First-principles data

[r²SCAN ΔSCF on r²SCAN+rVV10 geometries] (101)-oriented α-cristobalite SiO₂ with a single-silanol surface concentration of 4.9 × 10¹⁴ cm⁻², surface O atom (bonded to Si, and to Si of the adsorbate; 0.1 Å above the adsorbate-free surface's top heavy atom) beside the adsorbed product of the step O-Si(SiCl3)Cl2* + H2O → O-Si(SiCl3)Cl(OH)* + HCl (earlier: Si2Cl6 binds at O-H and loses Cl as HCl; SiCl3 = trichlorosilyl), θ = 0.61 nm⁻² (remark: its lab check passed, but had no case like this; the product may have lower forms): binding energy E_b of the oxygen 1s level with respect to the vacuum level of the surface without adsorbates (calibrated to one measured line) = 538.08 eV, XPS chemical shift of O 1s from the substrate component = 0.11 eV, initial-state O 1s chemical shift referenced to the substrate signal = 0.30 eV, screening component of the substrate-referenced oxygen 1s binding-energy shift = -0.19 eV
[PBE0-D3(BJ)//ωB97X-D3(BJ)] gas-phase ion-pair formation e⁻ + YMeCl2 → YCl2⁺ + CH3⁻ + e⁻ (remark: not checked against measurements): minimum energy thermochemically required for the reaction at 0 K = 9.46 eV
[PBE0-D3(BJ)/SMD//B3LYP-D4] Al-O bond breaking by H₂O₂(aq), without O-O scission, in Al₂O₃ modeled as an Al(OH)F(H₂O)-OAl(OH)₂(H₂O) cluster, 3 additional explicit water molecules, 1 M etchant, pathway in which the metal first binds the incoming group (remark: this method missed its lab check; the change with temperature is unreliable; the metal has fewer neighbors than in many solids, so may react far more easily than its film; the metal may hold too few waters; ωB97M-V's barriers on metals are below measured ones; forms with a further bridge, which can be much lower, were left out): log₁₀(k_TST/s⁻¹) per bond (80 °C, [etchant] = 1 M) = 6.8
[r²SCAN with semicore states] melt-quenched amorphous InGaZnO₄ (quench rate 270 K/ps), In atom (bonded to 5 O at 2.02 to 2.32 Å), pristine, quenched model 6 (remark: such values missed their lab check, which had only other elements; a learned potential made the glass): quadrupole coupling constant C_Q of ¹¹⁵In = 211 MHz
[optB88-vdW//rev-vdW-DF2] surface-bound CH₂C(C)CH₂ on aluminum-terminated Al₃Ta(110) (remark: the same calculation in rev-vdW-DF2 missed its lab check): formation energy (reference species: CH₄(g), H₂(g)) = 4.37 eV
[a collision-limit estimate on CCSD(T)//PBE0-D3(BJ)] gas-phase reaction GeMe3(OiPr) → GeMe2(OiPr) + Me (remark: not checked against measurements): upper bound on log10(k∞/s⁻¹) at 200 °C = -18.6, upper bound on log10(k∞/s⁻¹) at 300 °C = -12.1, upper bound on log10(k∞/s⁻¹) at 400 °C = -7.6
[PBE0-D3(BJ)] gas-phase reaction TiF4(NHMe2) → TiF4 + HNMe2: length of the Ti-N bond to the dissociating ligand before dissociation = 2.294 angstrom, total Wiberg-Mayer bond order to the dissociating ligand = 0.29, relaxed force constant of the cleaved bond, before cleavage = 83 N/m, sum of Bader atomic charges over the leaving ligand in the reactant = 0.12 e, vertical bond dissociation energy, electronic energy only = 134 kJ/mol
[HSE06 on r²SCAN geometries] lithium tantalum oxide LiTaO₃ (R3c), cleavage along the (112̄0) plane, LiNbO3-type structure, a cut that shares one atomic plane's atoms between the two sides, with Li and Ta outermost on both sides (remark: not checked against measurements; may depend on the slab's thickness; the slab may have begun to change phase, so it may depend on the thickness): work of cleavage into two relaxed (1×1) surfaces = 2.57 J/m²